[r²SCAN] C2KO6Sr (space group C2/c): calculated band gap = 0.0 eV
[HSE06] CaPo4Y2 (space group P2/m): calculated band gap = 0.9 eV
[HSE06] Cs2H2F (space group C2/m): calculated band gap = 3.3 eV
[HSE06] ordered Ta0.25Nb0.75Se2 (space group R-3m): calculated band gap = 0.0 eV
[r²SCAN+rVV10] AtBrLi2 (space group P3m1): calculated band gap = 3.7 eV
[HSE06] LiNaO4Se (space group I-4): calculated band gap = 6.2 eV
[r²SCAN] AlCTaTi (space group P-6m2): calculated band gap = 0.0 eV
[HSE06] Ba8Al10O5(BO3)12 (space group P-1): calculated band gap = 6.2 eV